Computed values

Compound & Case & Functional & Remark & Binding energy (positive if bound) relative to interstitial H 5.3 Å into the amorphous HfO2 (Fermi level at the VBM of monolayer WSe2) [eV] & Binding energy (positive if bound) relative to interstitial H 5.3 Å into the amorphous HfO2 (Fermi level at mid-gap of monolayer WSe2) [eV] & Binding energy (positive if bound) relative to interstitial H 5.3 Å into the amorphous HfO2 (Fermi level at the CBM of monolayer WSe2) [eV] \\
\hline
an O dangling bond (backed by two Hf) with added H near the interface of amorphous HfO2 on monolayer WSe2 & 1.1 Å into the amorphous HfO2 from interface 1 & r²SCAN+rVV10 & one site in one model; a lower structure may be missing; not checked against measurements & 0.94 & 0.94 & 0.65 \\